Computed values

| crystal | symmetry | method | remark | formation energy per atom [eV atom⁻¹] |
|---|---|---|---|---|
| rhombohedral GaIr$_{3}$La$_{2}$ | R$\bar{3}$m | DFT-PBEsol | - | -0.72 |
| tetragonal Ga$_{2}$CdSc$_{3}$ | P4/mmm | optB88-vdW | doubtful: it includes the strain energy of another functional's geometry | -0.52 |
| rhombohedral RuSrBa$_{2}$Se$_{6}$ | R$\bar{3}$ | AM05 | doubtful: it includes the strain energy of another functional's geometry | -1.02 |
| orthorhombic Zn$_{5}$SeTe$_{4}$ | Imm2 | DFT (r2SCAN) | - | -0.61 |